Calculated properties

When Ni₃O₇Zn [R3̄] is calculated with r²SCAN+U and r²SCAN, the frequency of the strongest Raman-active phonon is 705 1/cm, the % of total integrated Raman intensity in the dominant peak is 33, the Raman scattering efficiency of the most intense mode is 4100 ×10⁻⁹ per cm per sr, the total Raman scattering efficiency S is 12000 ×10⁻⁹ per cm per sr and the orientationally averaged clamped-ion permittivity is 8.87.

When free carriers (electrons) in BaO₉Si₃Sr₂ [P1̄] is calculated with r²SCAN+SOC, the max. power factor/τ (T = 300 K) is 2.8 ×10¹⁰ W/(m K² s), the max. power factor/τ (T = 600 K) is 7.6 ×10¹⁰ W/(m K² s) and the max. power factor/τ (T = 900 K) is 14 ×10¹⁰ W/(m K² s).